Al8As7N (space group F-43m) / r²SCAN / formation energy per atom: -0.59 eV/atom
Gd-Mg-Pd compound GdMgPd (space group No. 189) / r²SCAN / formation energy per atom: -0.65 eV/atom
Mg2V2O7 (magnesium vanadium oxide) (space group No. 12) / HSE / formation energy per atom: -2.63 eV/atom; vs lab value: Mg2V2O7 (triclinic, P-1): formation enthalpy -2835.9 kJ/mol (298 K)
Y-Mg-Rh compound Y2MgRh2 (space group No. 127) / r²SCAN / formation energy per atom: -0.69 eV/atom
Mn6Co5Ge (manganese cobalt germanide) (space group No. 156) / r²SCAN / formation energy per atom: -0.19 eV/atom
Pt-Zn-Ga compound PtZnGa (space group No. 131) / r²SCAN / formation energy per atom: -0.54 eV/atom
SrPbO2 (strontium lead oxide) (space group No. 59) / r2SCAN+rVV10 / formation energy per atom: -2.04 eV/atom
Rh3Ge4 (rhodium germanide) (space group No. 62) / r²SCAN / formation energy per atom: -0.45 eV/atom
Tm-Ir-Cu compound Tm2Ir2Cu (space group No. 71) / r²SCAN / formation energy per atom: -0.82 eV/atom
BiMg2VO6 (bismuth magnesium vanadium oxide) (space group No. 63) / r2SCANh / formation energy per atom: -2.48 eV/atom
K3Ni2O4 (potassium nickel oxide) (space group No. 63) / r2SCAN+U+rVV10 / formation energy per atom: -1.31 eV/atom
Cu2CdIn2Se5 (copper cadmium indium selenide) (space group No. 8) / r2SCAN+rVV10 / formation energy per atom: -0.56 eV/atom
Bi2FeO6 (space group P321) / r2SCAN+U+rVV10 / formation energy per atom: -1.24 eV/atom
BaTe2 (space group I4/mcm) / r2SCAN+rVV10 / formation energy per atom: -1.43 eV/atom
Dy5Ge3C (space group No. 193) / r²SCAN / formation energy per atom: -0.87 eV/atom
Ba2BiScO6 (space group Fm-3m) / r²SCAN / formation energy per atom: -2.68 eV/atom
Li4Mn3Ti2O10 (space group P-1) / r2SCAN+U / formation energy per atom: -2.53 eV/atom
CaAl2Se2S2 (space group No. 66) / r²SCAN / formation energy per atom: -1.51 eV/atom
bromellite (BeO) / r²SCAN / formation energy per atom: -2.97 eV/atom; vs lab value: formation enthalpy -608 kJ/mol (298 K)
ZrIr2Si2 (zirconium iridium silicide) (space group No. 129) / r²SCAN / formation energy per atom: -1.01 eV/atom
Ca2Pt3Si (calcium platinum silicide) (space group No. 166) / r2SCANh / formation energy per atom: -1.10 eV/atom
Ca5Ni17Ge8 (calcium nickel germanide) (space group No. 38) / r²SCAN / formation energy per atom: -0.42 eV/atom
AgBiTe2 (silver bismuth telluride) (space group No. 166) / r2SCAN+rVV10 / formation energy per atom: -0.18 eV/atom
AgZnGaTe3 (silver zinc gallium telluride) (space group No. 21) / r2SCAN+rVV10 / formation energy per atom: -0.36 eV/atom